{"compound": "Mn2Fe3PdNi4", "space_group": "P4mm, No. 99", "method": "SevenNet-0 (machine-learned potential)", "remark": "without LO-TO splitting", "highest zone-center phonon [cm-1]": 339}
{"compound": "YAu2Cd", "space_group": "Fm-3m, No. 225", "method": "r2SCAN", "formation energy [eV/atom]": -0.73}